First-principles data

Q: What does rev-vdW-DF2//r²SCAN+rVV10 give for the reaction Ru(dmbd)(CO)3 → Ru(dmbd)(CO)2* + CO* (Ru(dmbd)(CO)3 = tricarbonyl(2,3-dimethylbutadiene)ruthenium) at a full inhibitor layer of (dimethylamino)trimethylsilane (bound by SiMe3(NMe2) → SiC5H14N* + ½ H2; 1.9 per nm²) on clean Ru(0001) surface (cell footprint 1.57 nm²) (remark: not checked against measurements; the inhibitors move aside, over an unknown barrier)?
A: The reaction energy (from the separated reactants to the adsorbed products) is -1.70 eV.

Q: What does r²SCAN+rVV10//rev-vdW-DF2 give for the elementary step CCHCHCHO* + * → CCHCCHO* + H* on Mo(321) (remark: not checked against measurements)?
A: The reaction energy (each species adsorbed separately) is -0.45 eV.